With rev-vdW-DF2, we obtain for TaF5 adsorbed on Al-terminated Al3Ta(110) precovered with 15.1 F per nm² (1.4 nm² cell) (remark: the surface itself rearranges; the layer rearranges into a lower form than its reference; an adsorbed state may be short-lived; the layer has a lower arrangement that the search missed; the search may have missed a lower arrangement of the layer; may include a further rebuilding of the surface) a longest Ta-F bond length within the adsorbate of 1.89 Å.